crystal	space group	method	DOS near E$_{F}$ (about ±0.2 eV) [states/eV per atom]	avg. Fermi velocity v$_{F}$ [10⁵ m/s]
BiPd	P6$_{3}$/mmc, No. 194	DFT-LDA	0.480	8.550